Formula & Symmetry & Method & Formation energy [eV/atom] \\
\hline
Li2BaSe2 & I4/mmm & PBEsol & -1.57 \\
WVCN & Pmm2 & PBEsol & -0.72 \\